| formula | space group | functional | result | measured |
|---|---|---|---|---|
| KFeMo2O8 | C2/c | r²SCAN+U | mass per unit volume 3.47 g/cm^3; formation energy with respect to competing phases -9 meV/atom | KFeMo2O8 (P-3c1): density 3.36 g/cm³ (directly measured density) |
| Rb3BiSe3 | P213 | r²SCAN+rVV10 | mass per unit volume 4.55 g/cm^3; formation energy with respect to competing phases -55 meV/atom; cohesive energy of the solid 3.00 eV per atom | - |